DFT results

crystal; space group; theory; result
D022 HfGa3; I4/mmm; GGA-PBEsol; "phonon-limited resistivity along the most conductive direction at 300 K 11.00 micro-ohm cm; maximum-to-minimum directional resistivity ratio 1.10; electron-phonon resistivity at 77 K in the Ziman approximation 1.93 micro-ohm cm; temperature coefficient of the phonon-limited resistivity at 300 K 0.36 % per K; Drude scattering time τ at 300 K 14.9 fs; PBEsol plasma energy 5.38 eV"
ε-dititanium nitride; P4_2/mnm, tetragonal; GGA-PBEsol; "phonon-limited resistivity along the most conductive direction at 300 K 11.96 micro-ohm cm; maximum-to-minimum directional resistivity ratio 2.63; 300 K nanowire resistivity for a square cross section 8 nm on a side 18.0 micro-ohm cm"
RhTe2 (rhodium ditelluride); C2/m, monoclinic; GGA-PBEsol; "phonon-limited resistivity along the most conductive direction at 300 K 17.80 micro-ohm cm; maximum-to-minimum directional resistivity ratio 5.65; electron-phonon resistivity at 77 K in the Ziman approximation 4.40 micro-ohm cm; temperature coefficient of the phonon-limited resistivity at 300 K 0.357 % per K; Drude scattering time τ at 300 K 35.2 fs; PBEsol plasma energy 2.30 eV"
L10 TiGa; P4/mmm; GGA-PBEsol; "phonon-limited resistivity along the most conductive direction at 300 K 12.80 micro-ohm cm; maximum-to-minimum directional resistivity ratio 2.20; electron-phonon resistivity at 77 K in the Ziman approximation 2.01 micro-ohm cm; temperature coefficient of the phonon-limited resistivity at 300 K 0.38 % per K; Drude scattering time τ at 300 K 12.7 fs; PBEsol plasma energy 4.97 eV"
AuLuSi; P-6m2, hexagonal; GGA-PBEsol; "phonon-limited resistivity along the most conductive direction at 300 K 48.01 micro-ohm cm; maximum-to-minimum directional resistivity ratio 3.26; electron-phonon resistivity at 77 K in the Ziman approximation 13.15 micro-ohm cm; temperature coefficient of the phonon-limited resistivity at 300 K 0.35 % per K; Drude scattering time τ at 300 K 16.2 fs; PBEsol plasma energy 2.20 eV"
Nb2PN; P63/mmc; GGA-PBEsol; "phonon-limited resistivity along the most conductive direction at 300 K 57.24 micro-ohm cm; maximum-to-minimum directional resistivity ratio 1.25; electron-phonon resistivity at 77 K in the Ziman approximation 9.67 micro-ohm cm; temperature coefficient of the phonon-limited resistivity at 300 K 0.37 % per K; Drude scattering time τ at 300 K 2.8 fs; PBEsol plasma energy 5.37 eV"
SnLaLiGe; Cmcm, orthorhombic; GGA-PBEsol; "phonon-limited resistivity along the most conductive direction at 300 K 21.58 micro-ohm cm; maximum-to-minimum directional resistivity ratio 5.65; electron-phonon resistivity at 77 K in the Ziman approximation 6.23 micro-ohm cm; temperature coefficient of the phonon-limited resistivity at 300 K 0.35 % per K; Drude scattering time τ at 300 K 13.6 fs; PBEsol plasma energy 3.30 eV"
SnIr3Sc3P2; P-62m, hexagonal; r²SCAN; "phonon-limited resistivity along the most conductive direction at 300 K 13.74 micro-ohm cm; maximum-to-minimum directional resistivity ratio 8.47; ρph(77 K) from Ziman's formula with r2SCAN 4.83 micro-ohm cm; r2SCAN phonon-limited TCR at 300 K 0.37 % per K; Drude relaxation time at 300 K (r2SCAN) 13.2 fs; intraband plasma energy at the r2SCAN level 3.33 eV"
ThCl2 (thorium(II) chloride); P-3m1, trigonal; GGA-PBEsol; "phonon-limited resistivity along the most conductive direction at 300 K 17.82 micro-ohm cm; maximum-to-minimum directional resistivity ratio 229.07; electron-phonon resistivity at 77 K in the Ziman approximation 4.98 micro-ohm cm; temperature coefficient of the phonon-limited resistivity at 300 K 0.35 % per K; Drude scattering time τ at 300 K 18.0 fs; PBEsol plasma energy 3.19 eV"
Hg2K; Imma, orthorhombic; GGA-PBEsol; "phonon-limited resistivity along the most conductive direction at 300 K 39.09 micro-ohm cm; maximum-to-minimum directional resistivity ratio 1.33; electron-phonon resistivity at 77 K in the Ziman approximation 10.88 micro-ohm cm; temperature coefficient of the phonon-limited resistivity at 300 K 0.34 % per K; Drude scattering time τ at 300 K 5.7 fs; PBEsol plasma energy 4.42 eV"
SrIrGe2; Cmcm; r²SCAN; "phonon-limited resistivity along the most conductive direction at 300 K 25.16 micro-ohm cm; maximum-to-minimum directional resistivity ratio 3.29; ρph(77 K) from Ziman's formula with r2SCAN 7.46 micro-ohm cm; r2SCAN phonon-limited TCR at 300 K 0.349 % per K; Drude relaxation time at 300 K (r2SCAN) 6.4 fs; intraband plasma energy at the r2SCAN level 4.45 eV"
Sc4CS3; R-3m, rhombohedral; GGA-PBEsol; "phonon-limited resistivity along the most conductive direction at 300 K 27.79 micro-ohm cm; maximum-to-minimum directional resistivity ratio 1.23; electron-phonon resistivity at 77 K in the Ziman approximation 3.15 micro-ohm cm; temperature coefficient of the phonon-limited resistivity at 300 K 0.396 % per K; Drude scattering time τ at 300 K 10.3 fs; PBEsol plasma energy 4.01 eV"
Be5NiCo2; P4/mmm, tetragonal; GGA-PBEsol; "phonon-limited resistivity along the most conductive direction at 300 K 8.72 micro-ohm cm; maximum-to-minimum directional resistivity ratio 2.10; electron-phonon resistivity at 77 K in the Ziman approximation 0.97 micro-ohm cm; temperature coefficient of the phonon-limited resistivity at 300 K 0.44 % per K; Drude scattering time τ at 300 K 17.1 fs; PBEsol plasma energy 5.20 eV"
ZrHf2N; P6_3/mmc, hexagonal; GGA-PBEsol; "phonon-limited resistivity along the most conductive direction at 300 K 104.10 micro-ohm cm; maximum-to-minimum directional resistivity ratio 2.98; electron-phonon resistivity at 77 K in the Ziman approximation 29.54 micro-ohm cm; temperature coefficient of the phonon-limited resistivity at 300 K 0.347 % per K; Drude scattering time τ at 300 K 2.6 fs; PBEsol plasma energy 3.78 eV"
HgBa2; I4/mmm, tetragonal; r²SCAN; "phonon-limited resistivity along the most conductive direction at 300 K 36.97 micro-ohm cm; maximum-to-minimum directional resistivity ratio 1.22; ρph(77 K) from Ziman's formula with r2SCAN 9.31 micro-ohm cm; r2SCAN phonon-limited TCR at 300 K 0.34 % per K; Drude relaxation time at 300 K (r2SCAN) 9.8 fs; intraband plasma energy at the r2SCAN level 3.56 eV"
TiFe3; Fm-3m; GGA-PBEsol; "phonon-limited resistivity along the most conductive direction at 300 K 21.56 micro-ohm cm; mean current spin polarization ⟨P⟩ (e-ph scattering only) -62 %; unsigned mean current spin polarisation with phonon scattering alone 62 %; largest phonon-limited transport spin polarisation along any direction 62 %"
Al2Cu2YLi; Cmmm, orthorhombic; GGA-PBEsol; "phonon-limited resistivity along the most conductive direction at 300 K 13.87 micro-ohm cm; maximum-to-minimum directional resistivity ratio 1.74; electron-phonon resistivity at 77 K in the Ziman approximation 2.70 micro-ohm cm; temperature coefficient of the phonon-limited resistivity at 300 K 0.372 % per K; Drude scattering time τ at 300 K 11.1 fs; PBEsol plasma energy 4.94 eV"
Mg2Pd5Zn3; P4/mmm; r²SCAN; "phonon-limited resistivity along the most conductive direction at 300 K 4.48 micro-ohm cm; maximum-to-minimum directional resistivity ratio 1.15; ρph(77 K) from Ziman's formula with r2SCAN 0.89 micro-ohm cm; r2SCAN phonon-limited TCR at 300 K 0.355 % per K; Drude relaxation time at 300 K (r2SCAN) 23.2 fs; intraband plasma energy at the r2SCAN level 6.57 eV"
Pd5InSe; P4/mmm; GGA-PBEsol; "phonon-limited resistivity along the most conductive direction at 300 K 19.18 micro-ohm cm; maximum-to-minimum directional resistivity ratio 1.35; electron-phonon resistivity at 77 K in the Ziman approximation 4.24 micro-ohm cm; temperature coefficient of the phonon-limited resistivity at 300 K 0.35 % per K; Drude scattering time τ at 300 K 16.2 fs; PBEsol plasma energy 3.61 eV"
Pt2Si (diplatinum silicide); I4/mmm, tetragonal; GGA-PBEsol; "phonon-limited resistivity along the most conductive direction at 300 K 3.47 micro-ohm cm; maximum-to-minimum directional resistivity ratio 1.35; electron-phonon resistivity at 77 K in the Ziman approximation 0.79 micro-ohm cm; temperature coefficient of the phonon-limited resistivity at 300 K 0.361 % per K; Drude scattering time τ at 300 K 22.1 fs; PBEsol plasma energy 7.26 eV"
Ni2Po2Br; R-3m, rhombohedral; r²SCAN; "phonon-limited resistivity along the most conductive direction at 300 K 18.82 micro-ohm cm; maximum-to-minimum directional resistivity ratio 10.53; ρph(77 K) from Ziman's formula with r2SCAN 5.52 micro-ohm cm; r2SCAN phonon-limited TCR at 300 K 0.35 % per K; Drude relaxation time at 300 K (r2SCAN) 14.7 fs; intraband plasma energy at the r2SCAN level 3.52 eV"
Ru2LaSi2; I4/mmm, tetragonal; r²SCAN; "phonon-limited resistivity along the most conductive direction at 300 K 10.08 micro-ohm cm; maximum-to-minimum directional resistivity ratio 2.46; ρph(77 K) from Ziman's formula with r2SCAN 2.39 micro-ohm cm; r2SCAN phonon-limited TCR at 300 K 0.38 % per K; Drude relaxation time at 300 K (r2SCAN) 16.7 fs; intraband plasma energy at the r2SCAN level 4.19 eV"
YCaSi2; Amm2, orthorhombic; GGA-PBEsol; "phonon-limited resistivity along the most conductive direction at 300 K 15.41 micro-ohm cm; maximum-to-minimum directional resistivity ratio 8.82; electron-phonon resistivity at 77 K in the Ziman approximation 3.61 micro-ohm cm; temperature coefficient of the phonon-limited resistivity at 300 K 0.39 % per K; Drude scattering time τ at 300 K 14.5 fs; PBEsol plasma energy 3.23 eV"
Ti4GeSiN2; P-6m2; r²SCAN; "phonon-limited resistivity along the most conductive direction at 300 K 13.32 micro-ohm cm; maximum-to-minimum directional resistivity ratio 3.63; ρph(77 K) from Ziman's formula with r2SCAN 1.71 micro-ohm cm; r2SCAN phonon-limited TCR at 300 K 0.424 % per K; Drude relaxation time at 300 K (r2SCAN) 11.1 fs; intraband plasma energy at the r2SCAN level 5.02 eV"
K2Cd2SnSb; P4mm; r²SCAN; "phonon-limited resistivity along the most conductive direction at 300 K 20.45 micro-ohm cm; maximum-to-minimum directional resistivity ratio 42.37; ρph(77 K) from Ziman's formula with r2SCAN 6.70 micro-ohm cm; r2SCAN phonon-limited TCR at 300 K 0.34 % per K; Drude relaxation time at 300 K (r2SCAN) 16.3 fs; intraband plasma energy at the r2SCAN level 3.15 eV"
LaRhGa3; Cmcm; GGA-PBEsol; "phonon-limited resistivity along the most conductive direction at 300 K 29.65 micro-ohm cm; maximum-to-minimum directional resistivity ratio 1.66; electron-phonon resistivity at 77 K in the Ziman approximation 6.83 micro-ohm cm; temperature coefficient of the phonon-limited resistivity at 300 K 0.352 % per K; Drude scattering time τ at 300 K 11.9 fs; PBEsol plasma energy 3.35 eV"
θ-CuGa2; P4/mmm; r²SCAN; phonon-limited resistivity along the most conductive direction at 300 K 6.56 micro-ohm cm
Os2LaBaN4; P4/mmm, tetragonal; GGA-PBEsol; "phonon-limited resistivity along the most conductive direction at 300 K 6.65 micro-ohm cm; maximum-to-minimum directional resistivity ratio 5.62; electron-phonon resistivity at 77 K in the Ziman approximation 1.13 micro-ohm cm; temperature coefficient of the phonon-limited resistivity at 300 K 0.435 % per K; Drude scattering time τ at 300 K 15.3 fs; PBEsol plasma energy 5.90 eV"
Ni3HgSnS2; R-3m; GGA-PBEsol; "phonon-limited resistivity along the most conductive direction at 300 K 35.81 micro-ohm cm; maximum-to-minimum directional resistivity ratio 2.29; 300 K nanowire resistivity for a square cross section 8 nm on a side 72.3 micro-ohm cm"
NaMg2Pd2Pt; P4/mmm; r²SCAN; "phonon-limited resistivity along the most conductive direction at 300 K 2.88 micro-ohm cm; maximum-to-minimum directional resistivity ratio 1.48; ρph(77 K) from Ziman's formula with r2SCAN 0.62 micro-ohm cm; r2SCAN phonon-limited TCR at 300 K 0.354 % per K; Drude relaxation time at 300 K (r2SCAN) 36.9 fs; intraband plasma energy at the r2SCAN level 6.41 eV"
BiBa2; I4/mmm, tetragonal; r²SCAN; phonon-limited resistivity along the most conductive direction at 300 K 80.90 micro-ohm cm
Ga2YbCa2H2; I4/mmm, tetragonal; GGA-PBEsol; "phonon-limited resistivity along the most conductive direction at 300 K 27.42 micro-ohm cm; maximum-to-minimum directional resistivity ratio 7.61; electron-phonon resistivity at 77 K in the Ziman approximation 8.61 micro-ohm cm; temperature coefficient of the phonon-limited resistivity at 300 K 0.34 % per K; Drude scattering time τ at 300 K 7.6 fs; PBEsol plasma energy 4.08 eV"